| Formula | System | Theory | Remark | Result |
|---|---|---|---|---|
| T-phase (P42/nmc) Hf0.5Zr0.5O2 (001) film with 6 layers of metal ions and vacuum on both sides | 3.6 × 3.6 × 5.2 Å cell setting, Hf/Zr ordered in alternate layers, substitutional NH on 2 O site(s) per 26 Å² of each surface | HSE06 on r²SCAN+rVV10 geometries | not checked against measurements; the bare film is only metastable; it may have no barrier to the lower form; only metastable | substitution energy relative to the clean slab, per O replaced by NH, with NH3 as reactant and H2O as by-product (negative if exothermic) 1.104 eV |
| freestanding (011)-oriented HfO2 thin film 8 cation layers thick, cut from the ferroelectric orthorhombic Pca2_1 phase | polar axis: c, biaxial strain: -1.5%, adsorbates per 36 Å² cell: 1 OH⁻ (positive face) + 1 H⁺ (negative face) | HSE06 on r²SCAN+rVV10 geometries | not checked against measurements; the bare film is only metastable | H2O uptake energy of the bare film, normalised to the number of charge pairs placed on its faces (negative if favourable) -3.512 eV |
| a free-standing (001) film of 6 cation layers cut from polar orthorhombic (Pca21) ZrO2 | polar axis c, with 1 × (F⁻ added on the positive face and H⁺ added on the negative face) per 27 Å² cell | r²SCAN+rVV10 | not checked against measurements; rough, as the bare film leaves this phase | HF uptake energy of the bare film, normalised to the number of charge pairs placed on its faces (negative if favourable) -1.337 eV |